crystal; space group; system; method; remark; result
CH3 on Ir(211); -; -; r2SCAN+rVV10//rev-vdW-DF2; the same calculation in rev-vdW-DF2 missed its lab check on binding energies; "free energy of adsorption with harmonic vibrational contributions at 200 °C and 10 Pa -1.51 eV; free energy of adsorption with harmonic vibrational contributions at 300 °C and 10 Pa -1.27 eV; free energy of adsorption with harmonic vibrational contributions at 400 °C and 10 Pa -1.03 eV"
In-Zn-O in the amorphous phase (In:Zn at. ratio 1:3); -; "Zn atom (neighbours O at 1.94, 1.96, 1.98 and 2.02 Å; nearest metal Zn at 2.92 Å), sample 2, generated by quenching, no defect introduced"; r2SCAN ΔSCF; "not checked against measurements; a learned potential made the glass"; Zn 2p binding energy relative to the average for zinc in the defect-free film 0.12 eV
InGaZnO4 (space group R3m) with 6.25% Nb substitution on the Ga sublattice (7.7×10²⁰ cm⁻³); -; Ga/Zn layer-ordered crystal, periodic neutral dopants on C_s sites, pristine r2SCAN cell, no SOC; TASK on r2SCAN geometries; "the same calculation in HSE06 missed its lab check; another form is close in energy, and other methods may prefer it"; computed ΔE_g on doping (host-like band edges) 0.033 eV
the gas-phase dissociation VO(OiPr)2⁺ → VO(OiPr) + OiPr⁺ (rearranged); -; -; ωB97M-V//ωB97X-D3(BJ); not checked against measurements; energy of dissociation at 0 K 1.82 eV
Rh(acac) adsorbed on Al/Rh-terminated RhAl(110); -; acac: acetylacetonate; RPBE//rev-vdW-DF2; the same calculation in rev-vdW-DF2 missed its lab check; formation energy w.r.t. Rh(s) + CH4(g) + H2O(g) + H2(g) 6.92 eV
gas-phase ion-pair formation e⁻ + MoOCl(OEt) → MoCl(OEt)⁺ + O⁻ + e⁻; -; -; B2GP-PLYP-D3(BJ)//ωB97X-D3(BJ); not checked against measurements; reaction threshold energy from thermochemistry at 0 K 12.74 eV
zinc blende Al0.75Sc0.25N with Zn on 12.5% of the cation sites and compensating vacancies on 4.17% of the N sites; -; stress-free, one quasi-random Al30Sc12Zn6N46 cell; DFT-LDA; not checked against measurements; unit-cell dimension a 4.490 angstrom
Ni(cyclo[CCHCHCHCH])(NO) adsorbed on Si-terminated NiSi2(111); -; -; optB88-vdW//rev-vdW-DF2; the same calculation in rev-vdW-DF2 missed its lab check; ΔE_form, energy zero set by solid Ni and CH4, NH3, H2O and H2 gases 7.44 eV
yttrium aluminum garnet (Y3Al5O12); -; Mo_Al center, 16a site, CN = 6 (O), d_avg = 1.92 Å; r2SCAN meta-GGA; this charge state isn't settled; Bader charge of the Mo atom in charge state -1 1.66 e
Si(110) covered with adsorbed H; -; band of the bend of SiH bonded to Ge and two Si (4 modes per cell) at the reacting site before the step H* + H* → H2(g) (at two bonded surface atoms (Si-H and Ge-H)), 1.3 nm² per periodic cell; r2SCAN+rVV10; -; "lower end of the band's harmonic frequency range 625 cm-1; position of the band's highest-lying mode in the harmonic approximation 635 cm-1"
gas-phase reaction e + RuO2F2 → RuO2F + F⁺ + 2e; -; -; B2GP-PLYP-D3(BJ)//ωB97X-D3(BJ); not checked against measurements; reaction threshold energy from thermochemistry at 0 K 20.54 eV
the gas-phase ion-pair formation e⁻ + FeH2(CO) → FeH2⁻ + CO⁺ + e⁻; -; -; B2GP-PLYP-D3(BJ)//ωB97X-D3(BJ); "not checked against measurements; a ground state's spin is unsure; spin-contaminated"; reaction threshold energy from thermochemistry at 0 K 13.70 eV
reaction CoF(NH2)(g) + e⁻ → CoF(g) + NH2⁺(g) + 2e⁻; -; -; r2SCAN-D4//ωB97X-D3(BJ); "not checked against measurements; an electronic state is unsure; a ground state's spin is unsure"; reaction threshold energy from thermochemistry at 0 K 14.67 eV
AbbA CbA structure of the antiparallel (AP) bilayer with SnS2 above GaS; -; stacking notation starts at the bottom, capitals mark anions, common in-plane lattice imposed on the layers; DFT-LDA; not checked against measurements; "absolute VBM position (referenced to the vacuum above) -6.247 eV; conduction band minimum relative to the top vacuum level -5.334 eV"
one Ir atom on suspended single-layer 1H-WSe2 with a vacancy cluster of one W plus three nearest-neighbour Se atoms, cut from the top face; -; adatom arriving from the upper side, at its relaxed position, 77-atom periodic layer; r2SCAN+rVV10; -; "highest occupied eigenvalue aligned to the electrostatic vacuum potential on the atom's side -5.14 eV; lowest unoccupied molecular orbital (LUMO) energy with respect to the vacuum on the atom's side of the sheet -4.76 eV"
wurtzite InN; P63mc; Fe on In's site; r2SCAN with HSE06 band edges; "an unsure finite-size correction; less sure for a partly filled d or f shell; this method missed its lab check"; "transition level ε(+1/0) measured from the VBM 0.44 eV; transition level ε(+1/0) measured down from the CBM 0.24 eV"
amorphous TiO2 surface with an OH density of 4.1 nm⁻²; -; "reaction C6H11O* + H2 → C6H12O + H* at a full inhibitor layer of 3-hexyne (bound by hexyne + H* → C6H11*; 2.7 per nm²), in-plane cell area 1.46 nm²"; r2SCAN+rVV10; one patch of a glass that a learned potential made; H-Ti distance of the bond formed in the reaction, in the product geometry 1.71 angstrom
Pb-doped m-ZrO2 (P21/c), 3.12 cat% Pb, with 1.56% compensating O vacancies; -; 0 GPa, Zr31PbO63 quasirandom supercell, single configuration; r2SCAN+rVV10; not checked against measurements; "shortest edge length of the pseudo-cubic unit cell 5.116 angstrom; second-longest pseudocubic lattice parameter 5.255 angstrom; pseudocubic long-axis length 5.282 angstrom"
MoH2Cp adsorbed on Mo(111); -; -; RPBE//rev-vdW-DF2; the same calculation in rev-vdW-DF2 missed its lab check; energy of formation from Mo(s), CH4(g) and H2(g) 4.04 eV
gaseous SiBr(OMe); -; name: bromo(methoxo)silicon; r2SCAN-D4//ωB97X-D3(BJ); not checked against measurements; "IE_v 9.28 eV; adiabatic IP 8.71 eV; vertical EA 0.37 eV; adiabatic electron affinity (EA_a) 0.75 eV; vertical detachment energy (VDE) of the anion 1.20 eV"
amorphous SiO2 surface with an OH density of 4.1 nm⁻²; -; "reaction O-SiH(NMe2)2* → O-SiH(NMeCH2)* + HNMe2 (hydrogen transfer between ligands; following O-H* + SiH(NMe2)3 → O-SiH(NMe2)2* + HNMe2; the grafted Si is bonded to one O of the surface), in-plane supercell area 1.45 nm²"; ωB97M-V//r2SCAN+rVV10; "not checked against measurements; one patch of a glass that a learned potential made; other bonds change too"; "reaction energy ΔE_r to the isolated products 2.93 eV; surface reaction energy excluding product desorption 1.49 eV; energy required to desorb the gaseous product 1.44 eV"
am-In2O3; -; "In atom (neighbours O at 2.12, 2.15, 2.30, 2.31, 2.39 and 2.58 Å; H at 1.84 Å; nearest metal In at 3.14 Å; 1.84 Å from the defect) at interstitial H (charge -1; as H on metal; nearest metals In at 1.8 Å, In at 2.0 Å, In at 2.2 Å, In at 3.0 Å and In at 3.4 Å)"; r2SCAN meta-GGA; "such values missed their lab check, which had only other elements; a learned potential made the glass; usually not the lowest form at this charge; includes a lasting rearrangement of the glass; the sign means little, as η is near 1"; "C_Q(¹¹⁵In) 221 MHz; asymmetry parameter η of the electric field gradient tensor 0.95"
La-substituted wurtzite AlN (25% cation-site substitution); -; cell and ions relaxed to zero stress, one Al36La12N48 SQS cell, single ferroelectric domain; DFT-LDA; the same calculation in r2SCAN+rVV10 missed its lab check; "d33 8.3 pm/V; d31 -4.6 pm/V; d15 -10.6 pm/V; d33,f with in-plane substrate clamping, along c 4.79 pm/V"
In-Ga-Zn oxide (amorphous, 4:1:1 metal atomic ratio); -; "In atom (bonded to 6 O; 2.71 Å from the defect) at an O vacancy (charge 0; the missing O was bonded to 4 In; nearest metals In at 1.7 Å, In at 1.9 Å, In at 2.4 Å, In at 2.7 Å and In at 3.5 Å)"; r2SCAN meta-GGA; "not checked against measurements; a learned potential made the glass; with the core hole its sign may differ"; "In 1s binding energy shift in the initial-state approximation, relative to the In mean in the pristine film 0.47 eV; defect-induced initial-state shift in the In 1s binding energy of the same atom 0.34 eV"